r²SCAN predicts that K2PtSb2(100) surface (space group Cmcm) (d_slab = 10.3 Å) has a mean nearest-neighbour distance of 2.918 Å, a distance between the top and bottom atomic planes of the slab of 9.695 Å and a minimum atomic pair distance r_min of 2.650 Å. r²SCAN predicts that ordered Rb0.5K0.5GaH (space group Cm) has a mass density of 3.200 g/cm3, a mean nearest-neighbour (NN) distance of potassium for a coordination number of 4 of 2.852 Å and a mean nearest-neighbour (NN) distance of rubidium for a coordination number of 4 of 2.809 Å. HSEsol predicts that CsClF6(11-20) surface (space group R-3m) (d_slab = 14.3 Å) has a theoretical energy gap of 4.09 eV. PBEsol gives La6In2CN (space group Fm-3m) a mass density of 6.731 g/cm3, a mean nearest-neighbour distance of 2.767 Å, a lattice parameter along the a axis of 10.24 Å, a mean nearest-neighbour (NN) distance of nitrogen for a coordination number of 6 of 2.550 Å and a mean nearest-neighbour (NN) distance of carbon for a coordination number of 6 of 2.571 Å. r²SCAN gives Cs2PdHgBr6 (space group I4/mmm) a theoretical maximum gap around the Fermi energy of 1.165 eV and a theoretical gap between the highest occupied and lowest unoccupied levels of 1.165 eV. LDA predicts that MoCu4 (space group I4/mmm) has an electronic density of states near the Fermi level (within about 0.2 eV) of 0.410 states/eV per atom. rVV10 gives Al5GaSe6 (space group Cm) (remark: doubtful: it relaxed to a cell whose proportions differ from the given one's by over 8%) an orientationally averaged effective hole mass (harmonic average) of 0.315 m_e, a VRH shear modulus G of 16.79 GPa, a Young's modulus (Voigt–Reuss–Hill average) of 42.69 GPa, a highest zone-center phonon frequency of the computed cell of 437.3 cm⁻¹, an E_mix (ref. GaSe and AlSe, both R-3m) of -5.184 meV per atom and a Poisson's ratio νH in the Hill approximation of 0.272. BEEF-vdW predicts that a (010) film of La3RuSn (about 7 Å thick (on the ordered crystal's own axes)) has an electronic density of states near the Fermi level (within about 0.2 eV) of 0.894 states/eV per atom. PBEsol gives Sn substituting for Al (next to 6 Al and 6 Cu) in NiCu2Al2 (space group R3m) (1 in 14) an electronic density of states near the Fermi level (within about 0.4 eV) of 0.490 states/eV per atom. r²SCAN predicts that the neutral point defect V_Sn (7-fold site) in Zr2Ni3Sn2 (space group R3m) (28-atom simulation cell) has an electronic density of states near the Fermi level (within about 0.4 eV) of 0.468 states/eV per atom. TM gives a (001)-oriented film of RhSb (with a thickness of about 10 Å) a work function φ of 4.68 eV. HSE06 gives a (110)-oriented film of ordered MgZr0.5Ti0.5 (approximately 8 Å thick, with Ag on the outermost Mg sites) a spin polarization ratio near the Fermi energy of 13.59 % and a highest spin magnetic moment among all atomic sites of 1.214 Bohr magnetons. r²SCAN gives the neutral point defect V_Ta (site 1 of 3) in Ta3WMo8 (space group P1) (relative to the pure elements, supercell of 24 atoms) an E_form of 4.43 eV. PET-OMat-S (machine-learned potential) gives the point defect Ga_Si in ordered TaNiGe0.5Si0.5 (space group Pmc21) (1-in-4 replacement) a substitution energy E_sub of 1.17 eV. HSE12s predicts that Li3LaAs2(10-10) surface (space group P-3m1) (d_slab = 18.7 Å) has an IP of 4.28 eV. r²SCAN+D3(BJ)-ATM+SOC gives WPd4Au(110) surface (space group Pmmm) (d_slab = 6.8 Å) a theoretical energy gap of 0.00 eV.